First-principles data

| Compound | Symmetry | Method | GH [GPa] | Hill Young's modulus EH [GPa] | Elastic tensor component C11 [GPa] | Elastic tensor component C12 [GPa] | Elastic tensor component C13 [GPa] | Elastic tensor component C33 [GPa] |
|---|---|---|---|---|---|---|---|---|
| Ag₁₀CoNi | I4/mmm | PET-OMat-S (machine-learned potential) | 27.70 | 75.76 | 119.6 | 83.25 | 86.13 | 109.5 |